alpha-strontium phosphate
functional: HSE06
calculated electronic band gap: 7.40 eV

orthorhombic Sn3RhSr3 (#44)
functional: r²SCAN
N(EF) divided by the mean N(E) on the fuller side: 0.982
fuller-side mean DOS ⟨N(E)⟩: 0.62 per eV per atom

hexagonal ZnTi3C2 (#194)
functional: r²SCAN
modulus of elasticity in shear: 100 GPa
Young's modulus: 246 GPa

tetragonal iron distannide (#140)
functional: r²SCAN
modulus of elasticity in shear: 61 GPa
Young's modulus: 147 GPa

rhombohedral FeMnBiSrO6 (#146)
functional: r²SCAN
maximum local magnetic moment: 3.79 μ_B
saturation magnetization: 0.00 T
energy of the lowest non-ferromagnetic order relative to the ferromagnetic state: -4 meV per magnetic atom

trigonal Ca2SF2 (#164)
functional: r²SCAN
bulk modulus: 73 GPa

orthorhombic CuFeO5P (#62)
functional: r²SCAN
density: 4.41 g/cm^3
formation energy with respect to competing phases: -11 meV/atom
cohesive energy (E_coh): 5.06 eV atom⁻¹

tetragonal InLa2Ge2 (#127), (100)-oriented surface
functional: r²SCAN
surface energy σ: 0.84 J m⁻²

trigonal barium antimonate (#162), (0001)-oriented surface
functional: r²SCAN
ionization potential (IP): 4.65 eV

LaFe2H6 (P6/mmm)
functional: the RPA on the volume (on r²SCAN's orbitals)
RPA atomic volume: 8.57 Å³ per atom

monoclinic iron(II) oxide (#15)
functional: the RPA on the spins' coupling (on r²SCAN+U's orbitals)
RPA ferromagnetic stabilization energy: -57 meV per magnetic atom

orthorhombic chlorine pentafluoride (#36)
functional: diffusion Monte Carlo on cohesion (with LDA's fixed nodes)
DMC cohesive energy: 1.33 eV atom⁻¹

rhombohedral MoLiN2 (#160), (01-15)-oriented surface
functional: r²SCAN
surface energy σ: 1.01 J m⁻²

rhombohedral Ti3ScN4 (#166)
functional: r²SCAN
logarithmic average phonon frequency ω_log in r2SCAN: 34.4 meV
clean-limit London penetration depth (r2SCAN): 45 nm
r2SCAN superconducting coherence length in the clean limit: 84 nm
superconducting gap variation over the Fermi surface (r2SCAN): 38 %
electron–phonon coupling constant times mean square phonon energy in r2SCAN: 1102 meV²

TiGeO3 (R-3)
functional: a photovoltaic cell's simulation (drift-diffusion, with HSE06's gap and AMSET on r²SCAN's bands)
η_cell under lamp irradiation: 3.46 %
fill factor (FF) under the lamp: 77 %
short-circuit current per unit incident power under lamp illumination: 56 mA/W
Voc (lamp illumination): 0.80 V

tetragonal Bi2Ba3O6 (#139)
functional: r²SCAN
mean atomic volume: 19.3 Å³ per atom